{"formula": "rhombohedral HfS₂", "sg": "R3̄m", "xc": "HSE06+D3", "lattice constant a [Å]": 3.618, "lattice constant c [Å]": 18.41, "density [g/cm³]": 5.790, "mean distance to the nearest neighbour [Å]": 2.533, "shortest distance from Hf to its first shell of neighbours [Å]": 2.533, "longest distance from Hf to its first shell of neighbours [Å]": 2.533, "experimental value": "HfS2 (hexagonal, P-3m1): density = 6.03 g/cm³ (theoretical density)"}